## CH3NC(ads) → CH2NC(ads) + H(ads) on Si-terminated RhSi(011) (MnP type, axes b < a < c)
harmonic transition-state theory on rev-vdW-DF2 results
remark: this method missed its lab check on barriers
log10 of the forward rate constant in s⁻¹ (200 °C): 1.0
log10 of the forward rate constant in s⁻¹ (300 °C): 3.1
log10 of the forward rate constant in s⁻¹ (400 °C): 4.6
log10 of the backward rate constant in s⁻¹ (300 °C, per site at unit coverages): 3.7

## reaction Ni(tmeda)Cl2* + SiI3* → Ni(tmeda)Cl* + SiClI3* on Si-terminated NiSi2(111), tmeda: tetramethylethylenediamine
harmonic transition-state theory on RPBE//rev-vdW-DF2 results
remark: the path may rise further; only an estimate, as no saddle converged
log10 of the forward rate constant in s⁻¹ (200 °C, per site at unit coverages): 4.2
log10 of the forward rate constant in s⁻¹ (300 °C, per site at unit coverages): 5.5
log10 of the forward rate constant in s⁻¹ (400 °C, per site at unit coverages): 6.5
log10 of the backward rate constant in s⁻¹ (300 °C, per site at unit coverages): 3.2

## elementary step CH3N(CH3)CH2CHN(CH3)CH3* → CH3N(CH3)CHCHN(CH3)CH3* + H* on the Ni-terminated (100) surface of δ-Ni2Si (axes b < a < c)
harmonic transition-state theory on r²SCAN+rVV10//rev-vdW-DF2 results
remark: the same calculation in rev-vdW-DF2 missed its lab check on barriers
log10 of the forward rate constant in s⁻¹ (200 °C): 4.6
log10 of the forward rate constant in s⁻¹ (300 °C): 6.2
log10 of the forward rate constant in s⁻¹ (400 °C): 7.4
log10 of the backward rate constant in s⁻¹ (300 °C, per site at unit coverages): 6.2

## reaction Mo(HN(CH3)2)(N(CH3)2)(NH2)* → Mo(N(CH3)2)(NH2)* + HN(CH3)2* on Mo/N-terminated β-Mo2N(001)
harmonic transition-state theory on r²SCAN+rVV10//rev-vdW-DF2 results
remark: the same calculation in rev-vdW-DF2 missed its lab check on barriers; only an estimate, as no saddle converged
log10 of the forward rate constant in s⁻¹ (200 °C): 5.1
log10 of the forward rate constant in s⁻¹ (300 °C): 6.6
log10 of the forward rate constant in s⁻¹ (400 °C): 7.7
log10 of the backward rate constant in s⁻¹ (300 °C, per site at unit coverages): 4.8

## reaction Mo(CH2CHCH2)(Cp)* → Mo(CH2CHCH2)* + (Cp)* on Mo(111)
harmonic transition-state theory on RPBE//rev-vdW-DF2 results
remark: DFT didn't follow the whole path
log10 of the forward rate constant in s⁻¹ (200 °C): 2.8
log10 of the forward rate constant in s⁻¹ (300 °C): 4.5
log10 of the forward rate constant in s⁻¹ (400 °C): 5.7
log10 of the backward rate constant in s⁻¹ (300 °C, per site at unit coverages): -1.2

## *Al(C2H5)Cl → *Al(C2H5) + *Cl on the Al/Sc-terminated Al3Sc(111) facet
harmonic transition-state theory on RPBE//rev-vdW-DF2 results
log10 of the forward rate constant in s⁻¹ (200 °C): 11.1
log10 of the forward rate constant in s⁻¹ (300 °C): 11.4
log10 of the forward rate constant in s⁻¹ (400 °C): 11.6
log10 of the backward rate constant in s⁻¹ (300 °C, per site at unit coverages): 11.8

## loss of one H atom from adsorbed RuH(PF2)(PF3) to the Ru(0001) surface, leaving Ru(PF2)(PF3)* and H*
harmonic transition-state theory on rev-vdW-DF2 results
remark: this method missed its lab check on barriers
log10 of the forward rate constant in s⁻¹ (200 °C): 11.4
log10 of the forward rate constant in s⁻¹ (300 °C): 11.7
log10 of the forward rate constant in s⁻¹ (400 °C): 12.0
log10 of the backward rate constant in s⁻¹ (300 °C, per site at unit coverages): 10.2

## the reaction CH* → C* + H* on Ru/Si-terminated CsCl-type RuSi(110)
harmonic transition-state theory on optB88-vdW//rev-vdW-DF2 results
remark: the same calculation in rev-vdW-DF2 missed its lab check on barriers; the surface itself rearranges
log10 of the forward rate constant in s⁻¹ (200 °C): 3.9
log10 of the forward rate constant in s⁻¹ (300 °C): 5.5
log10 of the forward rate constant in s⁻¹ (400 °C): 6.7
log10 of the backward rate constant in s⁻¹ (300 °C, per site at unit coverages): 8.2

## reaction NbH(Cp)* → Nb(Cp)* + H* on Si-terminated NbSi2(10-12)
harmonic transition-state theory on optB88-vdW//rev-vdW-DF2 results
remark: the same calculation in rev-vdW-DF2 missed its lab check on barriers
log10 of the forward rate constant in s⁻¹ (200 °C): 7.9
log10 of the forward rate constant in s⁻¹ (300 °C): 8.8
log10 of the forward rate constant in s⁻¹ (400 °C): 9.5
log10 of the backward rate constant in s⁻¹ (300 °C, per site at unit coverages): 8.1

## *CH3CCHC(CH3)O → *CH3CCHC(CH2)O + *H on the Co/Si-terminated CoSi(100) facet
harmonic transition-state theory on optB88-vdW//rev-vdW-DF2 results
remark: the same calculation in rev-vdW-DF2 missed its lab check on barriers
log10 of the forward rate constant in s⁻¹ (200 °C): 7.7
log10 of the forward rate constant in s⁻¹ (300 °C): 8.7
log10 of the forward rate constant in s⁻¹ (400 °C): 9.3
log10 of the backward rate constant in s⁻¹ (300 °C, per site at unit coverages): 9.3

## acac* → CH3C(O)CHC(CH2)O* + H* on the Ni(111) surface, acac: acetylacetonate
harmonic transition-state theory on rev-vdW-DF2 results
remark: this method missed its lab check on barriers
log10 of the forward rate constant in s⁻¹ (200 °C): 7.2
log10 of the forward rate constant in s⁻¹ (300 °C): 8.4
log10 of the forward rate constant in s⁻¹ (400 °C): 9.2
log10 of the backward rate constant in s⁻¹ (300 °C, per site at unit coverages): 7.0

## the reaction Al(CH3CH(CH2)CH3)(Me-amd)* → Al(CH3CH(CH2)CH3)* + Me-amd* on Al/Ir-terminated IrAl(110), Me-amd: N,N'-dimethylacetamidinate
harmonic transition-state theory on optB88-vdW//rev-vdW-DF2 results
remark: the same calculation in rev-vdW-DF2 missed its lab check on barriers
log10 of the forward rate constant in s⁻¹ (200 °C): 3.7
log10 of the forward rate constant in s⁻¹ (300 °C): 5.2
log10 of the forward rate constant in s⁻¹ (400 °C): 6.3
log10 of the backward rate constant in s⁻¹ (300 °C, per site at unit coverages): 8.7

## reaction C2H5* + O* → CH3CH* + OH* on the Ir(211) surface
harmonic transition-state theory on optB88-vdW//rev-vdW-DF2 results
remark: the same calculation in rev-vdW-DF2 missed its lab check on barriers
log10 of the forward rate constant in s⁻¹ (200 °C, per site at unit coverages): -1.6
log10 of the forward rate constant in s⁻¹ (300 °C, per site at unit coverages): 1.1
log10 of the forward rate constant in s⁻¹ (400 °C, per site at unit coverages): 2.9
log10 of the backward rate constant in s⁻¹ (300 °C, per site at unit coverages): -1.0

## decomposition Al(C2H5)I* → Al(C2H5)* + I* over Al-terminated γ-TiAl(110)
harmonic transition-state theory on RPBE//rev-vdW-DF2 results
log10 of the forward rate constant in s⁻¹ (200 °C): 11.9
log10 of the forward rate constant in s⁻¹ (300 °C): 12.0
log10 of the forward rate constant in s⁻¹ (400 °C): 12.1
log10 of the backward rate constant in s⁻¹ (300 °C, per site at unit coverages): 11.4

## Al(CH3)2ClF* + TaF4* → Ta(CH3)F4* + Al(CH3)ClF* on Al3Ta(110) (Al termination)
harmonic transition-state theory on rev-vdW-DF2 results
remark: this method missed its lab check on barriers; the saddle is only one stage's, and another may be higher; the barrier may be too low, as DFT didn't follow the whole path; DFT didn't follow the whole path
log10 of the forward rate constant in s⁻¹ (200 °C, per site at unit coverages): -1.1
log10 of the forward rate constant in s⁻¹ (300 °C, per site at unit coverages): 1.0
log10 of the forward rate constant in s⁻¹ (400 °C, per site at unit coverages): 2.5
log10 of the backward rate constant in s⁻¹ (300 °C, per site at unit coverages): 1.3

## elementary step SiHI* + * → SiI* + H* on tetragonal WSi2(112) with Si termination
harmonic transition-state theory on rev-vdW-DF2 results
remark: this method missed its lab check on barriers; the barrier may be too low, as DFT didn't follow the whole path
log10 of the forward rate constant in s⁻¹ (200 °C): 7.3
log10 of the forward rate constant in s⁻¹ (300 °C): 8.3
log10 of the forward rate constant in s⁻¹ (400 °C): 9.0
log10 of the backward rate constant in s⁻¹ (300 °C, per site at unit coverages): 6.6

## elementary step OH* → H* + O* over the silicon-terminated (10-11) facet of hexagonal MoSi2
harmonic transition-state theory on r²SCAN+rVV10//rev-vdW-DF2 results
remark: the same calculation in rev-vdW-DF2 missed its lab check on barriers
log10 of the forward rate constant in s⁻¹ (200 °C): 4.1
log10 of the forward rate constant in s⁻¹ (300 °C): 5.6
log10 of the forward rate constant in s⁻¹ (400 °C): 6.8
log10 of the backward rate constant in s⁻¹ (300 °C, per site at unit coverages): 2.2

## elementary step Rh(C2H4)* + * → Rh* + C2H4* on Rh(211)
harmonic transition-state theory on rev-vdW-DF2 results
remark: this method missed its lab check on barriers; the saddle is mainly another motion than the bond's breaking
log10 of the forward rate constant in s⁻¹ (200 °C): 7.5
log10 of the forward rate constant in s⁻¹ (300 °C): 8.4
log10 of the forward rate constant in s⁻¹ (400 °C): 9.0
log10 of the backward rate constant in s⁻¹ (300 °C, per site at unit coverages): 8.3

## TiHI3(ads) → TiI3(ads) + H(ads) on Al-terminated Al3Ti(110)
harmonic transition-state theory on RPBE//rev-vdW-DF2 results
remark: the saddle has no imaginary mode on a rigid slab
log10 of the forward rate constant in s⁻¹ (200 °C): 7.1
log10 of the forward rate constant in s⁻¹ (300 °C): 8.1
log10 of the forward rate constant in s⁻¹ (400 °C): 8.9
log10 of the backward rate constant in s⁻¹ (300 °C, per site at unit coverages): 10.2

## the reaction Al(C2H5)* → Al* + C2H5* on Al-terminated RuAl(100)
harmonic transition-state theory on optB88-vdW//rev-vdW-DF2 results
remark: the same calculation in rev-vdW-DF2 missed its lab check on barriers
log10 of the forward rate constant in s⁻¹ (200 °C): 11.7
log10 of the forward rate constant in s⁻¹ (300 °C): 11.8
log10 of the forward rate constant in s⁻¹ (400 °C): 11.9
log10 of the backward rate constant in s⁻¹ (300 °C, per site at unit coverages): 9.2

## Si3H8_ads + Cl_ads → SiH3SiH2SiH2_ads + HCl_ads over IrSi(011) with Si termination (cell axes b < a < c)
harmonic transition-state theory on optB88-vdW//rev-vdW-DF2 results
remark: the same calculation in rev-vdW-DF2 missed its lab check on barriers; only an estimate, as no saddle converged; further bonds break past the saddle
log10 of the forward rate constant in s⁻¹ (200 °C, per site at unit coverages): 6.6
log10 of the forward rate constant in s⁻¹ (300 °C, per site at unit coverages): 7.5
log10 of the forward rate constant in s⁻¹ (400 °C, per site at unit coverages): 8.1

## reaction Ti(CH3)(Cp)* → Ti(Cp)* + CH3* on N/Ti-terminated TiN(100)
harmonic transition-state theory on r²SCAN+rVV10//rev-vdW-DF2 results
remark: the same calculation in rev-vdW-DF2 missed its lab check on barriers; the saddle has no imaginary mode on a rigid slab
log10 of the forward rate constant in s⁻¹ (200 °C): -0.2
log10 of the forward rate constant in s⁻¹ (300 °C): 2.2
log10 of the forward rate constant in s⁻¹ (400 °C): 3.8
log10 of the backward rate constant in s⁻¹ (300 °C, per site at unit coverages): 10.1

## reaction BCl* + H* → HCl* + B* on W(110)
harmonic transition-state theory on optB88-vdW//rev-vdW-DF2 results
remark: the same calculation in rev-vdW-DF2 missed its lab check on barriers; the path may rise further; only an estimate, as no saddle converged
log10 of the forward rate constant in s⁻¹ (200 °C, per site at unit coverages): -5.6
log10 of the forward rate constant in s⁻¹ (300 °C, per site at unit coverages): -2.1
log10 of the forward rate constant in s⁻¹ (400 °C, per site at unit coverages): 0.4

## reaction CNH* → CN* + H* on Al/Ni-terminated NiAl(110) precovered with 6.4 CN per nm², periodic surface cell of 0.94 square nanometres
harmonic transition-state theory on rev-vdW-DF2 results
remark: this method missed its lab check on clean surfaces' barriers; the layer rearranges into a higher form than its reference, and a lower one may exist
log10 of the forward rate constant in s⁻¹ (200 °C): -2.3
log10 of the forward rate constant in s⁻¹ (300 °C): 0.3
log10 of the forward rate constant in s⁻¹ (400 °C): 2.1
log10 of the backward rate constant in s⁻¹ (300 °C, per site at unit coverages): 3.2